First-principles data

| Formula | Space group | System | Theory | Remark | Result | measured |
|---|---|---|---|---|---|---|
| Al2GaInS6 | Cm | - | PBEsol | - | a 15.69 Å; unit cell dimension b 3.675 Å; length of lattice vector c 7.069 Å; crystallographic density Dx 3.603 g/cm^3; nearest-neighbor distance averaged over all atoms 2.311 Å; β (conventional cell) 102.9 degrees | - |
| MnRb2S2 | Ibam | Cu_Mn center, 1 in every 6 substituted | HSE06 | not the ground state | theoretical maximum bandgap in the neighbourhood of the Fermi energy 1.926 eV; theoretical occupied-unoccupied gap 0.871 eV; net spin magnetic moment per cell 24 μB; largest single-site spin moment (m_max) 4.301 μB | - |
| (1 1 0)-oriented Al2NiRu surface | P4/mmm | d_slab = 8.4 Å | PBEsol | - | nearest-neighbor distance averaged over all atoms 2.479 Å; extent of the slab's atomic coordinates along the surface normal 6.320 Å; shortest interatomic contact 2.414 Å | - |
| Mn3Si | Fm-3m | - | r2SCAN | - | magnetic moment 0.75 Bohr magnetons per atom | - |
| MoTe2 | - | sheet | PBEsol | - | E_vac − E_CBM 3.74 eV | - |
| (1 0 0)-oriented S3Se2Zn5 surface | C2 | d_slab = 13.0 Å | PET-OMat-S (machine-learned potential) | - | surface energy σ 0.72 J m⁻² | - |
| TiRuGe | P4/nmm | (001) surface, 18.2 Å film | PBEsol | - | near-Fermi-level density of states (DOS, window half-width ≈ 0.2 eV) 0.445 states/eV per atom | - |
| (1 1 0)-oriented CCr2NNb2 surface | P4mm | d_slab = 4.3 Å | PBEsol | doubtful | surface energy σ 2.25 J m⁻² | - |
| HfSnGe2Si2N8 | P1 | neutral Ge vacancy (site 1 of 2), 28-atom cell | r2SCAN | doubtful | largest single-site spin moment (m_max) 0.514 μB | - |
| (0 1 0)-oriented Cd4S3Se surface | Cm | d_slab = 4.2 Å | LDA | - | ionization potential (IP) 6.32 eV | - |
| (1 0 0)-oriented AsCaFe2P surface | I4mm | d_slab = 5.7 Å | PBE | doubtful: it includes the strain energy of another functional's geometry | surface energy σ 1.75 J m⁻² | - |
| BGaN2 | P3m1 | neutral B_Ga center, relative to the pure elements, supercell of 36 atoms | PET-OMat-S (machine-learned potential) | - | defect formation energy -1.73 eV | - |
| Mg3O8Zn5 | Imm2 | neutral V_O center (site 4 of 4), supercell of 32 atoms | r2SCAN | - | average outward displacement of the defect's nearest neighbors -0.124 Å; largest displacement of a host atom 0.324 Å | - |
| Al2N5Ti3 | C2/m | - | PET-OMat-S (machine-learned potential) | - | ΔEf -1.48 eV/atom | - |
| 2H-molybdenum diselenide | - | neutral V_Se center, supercell of 24 atoms | HSE06@PBE | - | theoretical maximum bandgap in the neighbourhood of the Fermi energy 0.765 eV; theoretical occupied-unoccupied gap 0.765 eV | undoped MoSe2 (2H, P63/mmc): band gap 1.1 eV (indirect) |
| (1 0 0)-oriented As3GaIn4P2 surface | Imm2 | d_slab = 6.4 Å | PBE | - | E_vac − E_CBM 4.51 eV | - |
| Ru5Pt3 | C2 | Au substituting for Pt (site 1 of 2), 16.7% Au | PBEsol | - | near-Fermi-level density of states (DOS, window half-width ≈ 0.4 eV) 1.045 states/eV per atom | - |
| GeSi11 | C2 | neutral Li_i center, 36-atom supercell, Si-rich conditions | MACE-MPA-0 (machine-learned potential) | - | defect formation energy 0.19 eV | - |
| (1 0 0)-oriented lithium iron arsenide surface | P4/nmm | d_slab = 5.7 Å | revPBE | - | work function 3.68 eV | - |
| Co | Fm-3m | - | PBEsol | - | magnetic moment 1.60 Bohr magnetons per atom | saturation moment per atom 1.751 μB (fcc, extrapolated from measurements above the hcp-fcc transformation) |
| Li2NbO6Ta | C2 | - | SevenNet-l3i5 (machine-learned potential) | - | ΔEf -2.55 eV/atom | - |
| (0 1 0)-oriented MnO4Ru surface | Cmmm | d_slab = 6.4 Å | PBE | doubtful | near-Fermi-level density of states (DOS, window half-width ≈ 0.2 eV) 0.455 states/eV per atom; spin polarization P close to the Fermi level 37.89 %; largest single-site spin moment (m_max) 3.034 μB | - |
| (0 1 0)-oriented CaF4Zn surface | Cmmm | d_slab = 3.5 Å | PBEsol | - | surface energy σ 0.66 J m⁻² | - |
| rock-salt NbC | Fm-3m | (001) surface, 17.9 Å film | PBEsol | doubtful: it includes the strain energy of another functional's geometry | surface energy σ 1.73 J m⁻² | NbC (Fm-3m): mean surface energy 2.35 J/m² |